HSE predicts that Sb interstitial migration in zircon-type ZrSiO4 (-1 charge state) has a migration barrier (along [0 0 1]) of 0.38 eV.
HSE gives Hf interstitial migration in orthorhombic Si2N2O (+2 charge state, unpaired electrons: 2) a migration barrier (along [0 0 1]) of 1.29 eV.
r2SCAN on a learned potential's paths predicts that Sc interstitial migration in hexagonal ScTe [P63/mmc] (path: the easiest) has a migration barrier of 0.79 eV.
r²SCAN predicts that Ti interstitial migration in β-Ga2O3 (+4 charge state) has a migration barrier (along [0 0 1]) of 0.81 eV and a upper bound on the migration barrier (in all three dimensions) of 1.81 eV.